Within r2SCAN+rVV10, PaPbK2S4 (#10) is found to have a net magnetization of 0.0 μB per atom.